Calculated properties

r²SCAN+rVV10 predicts that an Al atom (bonded to 3 C, and to O of the surface) of intact adsorbed AlMe3 on amorphous Al2O3 bearing 7.2 OH groups per square nanometer (coverage 0.90 per nm²) (remark: one small patch, and a learned potential made the glass; the surface is metastable, as it has a lower form; at best metastable, as a reacted form is lower; a bond of the surface opens) has a shortest bond length Al-C of 1.97 Å, a longest bond length Al-C of 1.99 Å, a bond length Al-O (to the surface) of 1.90 Å and a height above the adsorbate-free surface's top heavy atom of 1.0 Å.
ωB97M-V//ωB97X-D3(BJ) predicts that the gas-phase dissociation AlH3(C2H4)⁺ (rearranged) → AlH2(C2H4)⁺ + H (remark: not checked against measurements) has a dissociation energy at 0 K of 1.96 eV.
r²SCAN gives silver diffusion via vacancies in titanium(III) nitride (Fm-3m, cubic) (on N's site, paired with a vacancy of N) (remark: this method missed its lab check) an activation energy of diffusion at a fixed vacancy concentration of 3.54 eV.
r²SCAN predicts that Co substituting for Si at the coincidence interface of B20 CoSi(001) with bcc Ta(110) (one antisite atom per 1.15 nm², matched at 6:15 surface cells, rotated by 1°, Ta strained by 2.7% and -3.2%) (remark: this method missed its lab check; an idealized interface, with no sites tried inside the Ta; a lower structure may exist; the host has moments that may be an artifact; the interface was relaxed in a higher electronic state; the conductor would break within itself first) has a Rice-Wang change in the work of separation per antisite atom (negative if embrittling) (antisite atom on the Ta fracture surface) of 1.69 eV and a change in the work of separation per area (antisite atom on the Ta fracture surface) of 0.24 J/m².
scalar-relativistic r²SCAN predicts that a two-atom system of uncharged O and Pb in free space (lowest electronic state found, the interaction energy over the bare nuclei's repulsion) (remark: not checked against measurements) has a screening function (0.2 Å apart) of 0.218, a screening function (0.25 Å apart) of 0.169, a screening function (0.3 Å apart) of 0.132, a screening function (0.35 Å apart) of 0.104, a screening function (0.4 Å apart) of 0.0832 and a screening function (0.45 Å apart) of 0.0676.
DD-RSH-CAM gives an iron-for-tungsten substitution (FeW) in 2H-tungsten(IV) sulfide (P6_3/mmc, hexagonal) (remark: less sure for a partly filled d or f shell; this method missed its lab check) a transition level above valence band (0/-1) of 0.46 eV, a transition level below conduction band (0/-1) of 1.16 eV, a transition level above valence band (-1/-2) of 1.07 eV and a transition level below conduction band (-1/-2) of 0.54 eV.
HSE06 on r²SCAN+rVV10 geometries gives Si in place of Al at the 180° domain wall on (10-10) in wurtzite AlN (the zigzag inversion boundary IDB*, at +4% biaxial strain across the polar axis, charge +1, one defect per 94 Å² of wall, wall moving held flat) (remark: not checked against measurements) a barrier for the same area of wall without the defect of 1.975 eV.
r²SCAN-D4//ωB97X-D3(BJ) gives the gas-phase dissociative electron attachment e⁻ + WCl5(NHMe) → WCl5 + NHMe⁻ (remark: not checked against measurements) a thermochemical threshold energy at 0 K of 2.06 eV.
r²SCAN+rVV10 gives Mg-Ti co-doped wurtzite AlN with 16.7% Mg and 16.7% Ti on the cation sites ((0001) film at +3% biaxial strain, one quasi-random Al32Mg8Ti8N48 cell, single domain) (remark: functionals disagree widely) a clamped-ion piezoelectric constant e33 of -0.35 C/m² and an internal-strain part of the piezoelectric constant e33 of 3.48 C/m².
r²SCAN-D4//PBE0-D3(BJ) predicts that the gas-phase reaction [GaCl2(OAc)]2 → 2 GaCl2(OAc) (remark: not checked against measurements) has a dissociation enthalpy at 298 K of 105.6 kJ/mol.
r²SCAN predicts that the Cl_Cu-N_i pair in copper (Fm-3m, cubic) (108-site supercell) (remark: not checked against measurements) has a binding energy (of the most stable configuration found, positive if they attract) of 0.331 eV.
RPBE-D3//r²SCAN+rVV10 gives 1,3-dimethylimidazol-2-ylidene adsorbed on Si(100)-(2×1), with one OH and one H on each dimer, and every OH on the same side of the row (coverage 0.85 per nm², reacted: C5H9N2 (with H from the surface, unbound)) (remark: not checked against measurements; other products may be lower) a reactive adsorption energy from the gas (negative if exothermic) of -1.20 eV.
PBEsol ΔSCF on r²SCAN+rVV10 geometries gives a C atom (in C4H10Al; bonded to 2 H, C and Al; C-C 1.54 Å, C-Al 1.96 Å) of the adsorbed product of the step O-H* + AlEt3 → O-AlEt2* + C2H6 on (101) face of alpha-cristobalite SiO2 carrying 4.9 hydroxyls per square nanometre as single silanols (coverage 0.61 per nm²) (remark: not checked against measurements; the product may have lower forms) a core-level C 1s binding-energy shift (relative to C bonded to 2 H, C and Al in gaseous AlEt3) of -0.76 eV.
harmonic transition-state theory on RPBE//rev-vdW-DF2 predicts that the reaction cyclo[CH(SiCl3)CHCHCHCH]* → cyclo[CH(SiCl2)CHCHCHCH]* + Cl* on Si-terminated NiSi2(111) has a log10 of the forward rate constant in s⁻¹ (200 °C) of -5.1, a log10 of the forward rate constant in s⁻¹ (300 °C) of -2.0, a log10 of the forward rate constant in s⁻¹ (400 °C) of 0.2, a log10 of the backward rate constant in s⁻¹ (300 °C, per site at unit coverages) of -6.1 and a log10 of the reaction probability per collision from the gas (300 °C) of -20.0.
PBE0-D3(BJ)//ωB97X-D3(BJ) predicts that the gas-phase dissociation TMDSO → (CH3)2SiHOSiH(CH2)CH3 + H (parent molecule: 1,1,3,3-tetramethyldisiloxane) (remark: not checked against measurements) has a bond dissociation energy at 0 K of 4.18 eV.
r²SCAN+rVV10 predicts that the reaction O-H* + Ru(tmm)(CO)3 → O-Ru(CO)3(tmm·H)* (Ru(tmm)(CO)3 = tricarbonyl(trimethylenemethane)ruthenium) at a full inhibitor layer of butanethiol (bound by BuSH + OH* → C4H9S* + H2O; 5.2 per nm²) on amorphous InGaZnO4 surface bearing 6.9 OH groups per nm² (1.16 nm² cell) (remark: not checked against measurements; from a constrained structure, not a true saddle; one patch of a glass that a learned potential made; the slab has a lower form) has a transition-state energy (relative to the separated reactants) of 4.48 eV, an activation barrier (from the adsorbed state) of 5.03 eV and a shift of the transition-state energy by the inhibitor (inhibited less uninhibited surface, each at its best site) of 4.19 eV.
DD-PBE0 on r²SCAN geometries gives Li interstitial in a-ZrSiO4 (Fermi level at mid-gap) (remark: not checked against measurements; a learned potential made the glass) a most stable charge state of 1 e.
transition-state theory on r²SCAN+rVV10 predicts that the reaction [C4H10N]* + MoCl5 → Cl* + [C4H10N]MoCl4 at a full inhibitor layer of butylamine (bound by BuNH2 → C4H10N* + ½ H2; 6.1 per nm²) on bare W(110) (1.48 nm² cell, gas at 10 Pa) (remark: not checked against measurements; each molecule is taken to wait as the bound ion; from a constrained structure, not a true saddle; the adsorbed precursor is ionized, so this holds only at about one per cell; the top may be a constrained point on the way into the layer; with estimated vibrations) has a Arrhenius activation energy of the reaction from the adsorbed state (400 °C) of 1.63 eV, a log10 of the prefactor of the reaction from the adsorbed state in s⁻¹ (400 °C) of 12.2 and a log10 of the rate constant of the reaction from the adsorbed state in s⁻¹ (400 °C) of 0.0.
r²SCAN predicts that tin substituted for silicon at the Σ11 (113)[1-10] symmetrical tilt grain boundary in fluorite-structured CoSi2 (substituting on the most open Si site, one solute atom per 0.94 nm²) (remark: not checked against measurements) has a segregation energy from a substitutional site in bulk CoSi2 (negative if bound) of -0.84 eV.
a collision-limit estimate on r²SCAN-D4//PBE0-D3(BJ) gives the gas-phase reaction BCl2(StBu) → BCl2 + StBu (remark: not checked against measurements) a log10 of an upper bound on the high-pressure rate constant in s⁻¹ (200 °C) of -25.3, a log10 of an upper bound on the high-pressure rate constant in s⁻¹ (300 °C) of -17.5 and a log10 of an upper bound on the high-pressure rate constant in s⁻¹ (400 °C) of -12.0.
transition-state theory on r²SCAN+rVV10 predicts that the reaction Hf(NMe2)4 → HfC8H24N4(H)* (in which the surface's O-H bond parts, with what it took from the surface in brackets; Hf(NMe2)4 = tetrakis(dimethylamido)hafnium) at a full inhibitor layer of iodoethane (bound by EtI → C2H5* + I*; 1.7 per nm²), less one molecule per cell, on amorphous HfO2 surface bearing 6.7 OH groups per nm² (1.19 nm² cell, gas at 10 Pa) (remark: not checked against measurements; one patch of a glass that a learned potential made; the product can fall back, so it assumes a further step that takes 1 s; with estimated vibrations) has a log10 of the net rate per site in s⁻¹, ignoring competing reactions (150 °C) of 4.1, a log10 of the net rate per site in s⁻¹, ignoring competing reactions (250 °C) of 0.0 and a log10 of the net rate per site in s⁻¹, ignoring competing reactions (350 °C) of -3.3.
ωB97M-V/C-PCM//B3LYP-D4 gives the aqueous cleavage of the B-O bond of B(OH)F-OSi(OH)3 (a cluster model of borosilicate glass) by acid hydrolysis with H3O⁺ (3 further explicit waters, etchant at 1 mol/L, associative path) (remark: this method missed its lab check; probably too high, as the hydronium must stay beside the bond) a Gibbs energy barrier at 25 °C (largest rise from the reactants or any minimum reached first) of 65.3 kJ/mol and a log10 of the Eyring rate per bond in s⁻¹ (25 °C, 1 mol/L of etchant) of 1.3.
DD-r²SCAN gives C on O's site next to interstitial H in HfZrO4 (Pc) (an ordered alloy, in its lowest form at each charge) (remark: its two charges lie on unlike sites or axes; not checked against measurements) a transition level above valence band (+1/-1) of 3.28 eV, a pressure coefficient of the transition level's height above the valence band (+1/-1) of 3 meV/GPa and a pressure coefficient of the transition level's depth below the conduction band (+1/-1) of 10 meV/GPa.
RPBE at r²SCAN's lattice gives Cl on N's site in wurtzite GaN (P63mc) (charge +2, C3v symmetry, atom: the defect's Cl, with 4 Ga as neighbours) a single-atom (Einstein) wavenumber (stiffest axis, with all other atoms held, 72-site cell, one k-point) of 278 cm-1.
PBEsol gives α-NbPd3 (remark: not checked against measurements) a ballistic conductance per area (across the (001) plane) of 0.475 ×10¹⁵ S/m², a ballistic conductance per area (across the (100) plane) of 0.596 ×10¹⁵ S/m², a ballistic conductance per area (across the (110) plane) of 0.636 ×10¹⁵ S/m², a ballistic conductance per area (across the (101) plane) of 0.570 ×10¹⁵ S/m², a ballistic conductance per area (across the (111) plane) of 0.618 ×10¹⁵ S/m² and a ballistic conductance per area (mean over all planes) of 0.568 ×10¹⁵ S/m².
scalar-relativistic r²SCAN gives a two-atom system of uncharged K and Cd in free space (lowest electronic state found, classical scattering by the repulsive part of the potential, Cd striking K at rest, by laboratory energy) (remark: not checked against measurements) a nuclear stopping cross section (at 388 eV) of 641 eV Å², a nuclear stopping cross section (at 1163 eV) of 1140 eV Å², a nuclear stopping cross section (at 3875 eV) of 2030 eV Å² and a nuclear stopping cross section (at 11625 eV) of 3010 eV Å².
transition-state theory on rev-vdW-DF2//r²SCAN+rVV10 predicts that the reaction C6H11O* + H2O → C6H12O + OH* at a full inhibitor layer of 3-hexyne (bound by hexyne + H* → C6H11*; 2.7 per nm²) on amorphous TiO2 with 4.1 OH per nm² (1.46 nm² cell, gas at 10 Pa) (remark: r2SCAN+rVV10 missed its lab check on layers' densities and losses; one patch of a glass that a learned potential made; the loss may only thin the layer) has a log10 of the net rate per site in s⁻¹, ignoring competing reactions (150 °C) of -1.4, a log10 of the net rate per site in s⁻¹, ignoring competing reactions (250 °C) of -1.1, a log10 of the net rate per site in s⁻¹, ignoring competing reactions (350 °C) of -0.8 and a log10 of the net rate per site in s⁻¹, ignoring competing reactions (450 °C) of -0.6.
r²SCAN with semicore states predicts that an In atom (bonded to 6 O at 2.11 to 2.54 Å) in amorphous In-Zn mixed oxide with a molar In-to-Zn ratio of 1:1 (defect-free, quenched sample 1) (remark: such values missed their lab check, which had only other elements; a learned potential made the glass) has a quadrupole coupling C_Q of ¹¹⁵In of 280 MHz.
r²SCAN+rVV10 gives a free-standing (01-11) film of 6 cation layers cut from hexagonal (P-3m1) La2O3 (indexed on a 3.9 × 3.9 × 6.1 Å cell, in-plane lattice relaxed, with areas as cut, bare) (remark: not checked against measurements; the k-mesh can miss a band edge) an electron affinity (from the bulk band edge, mean of both faces) of 1.08 eV.
HSE06-D3(BJ)//r²SCAN+rVV10 gives the reaction In(HCOO)3* → In vacancy + In(HCOO)3(g) at a top In atom (originally bonded to 6 F) on InF3(01-12) slab (1.17 nm² cell) (remark: not checked against measurements; a state may be metastable) a desorption energy of the etch product of 4.11 eV.
r²SCAN+rVV10 with PBEsol's Born charges and ε∞ gives Pb-substituted Ruddlesden-Popper Sr3Ti2O7 (1 Pb on Sr sites per 2 f.u.) (stress-free, space group P1, the ideal Ruddlesden-Popper cell's axes a ≤ b, single domain at 0 K and fixed strain) (remark: this method missed its lab check; the cell is polar, so this may be a frozen ferroelectric's response) a permittivity between fields of ±1 MV/cm (along a) of 143, a polarization induced by 1 MV/cm (along a, in the stiffer sense) of 12.28 μC/cm², an energy density stored at 1 MV/cm (along a, in the stiffer sense) of 5.49 J/cm³, a polarization induced by 1 MV/cm (along a, in the softer sense) of 12.79 μC/cm² and an energy density stored at 1 MV/cm (along a, in the softer sense) of 5.63 J/cm³.
r²SCAN predicts that rock-salt GaN co-doped with 4.17 at.% Ca and 4.17 at.% Si (cation basis) (stress-free, one quasi-random Ga44Ca2Si2N48 cell) (remark: not checked against measurements) has a lattice constant a of 4.239 Å.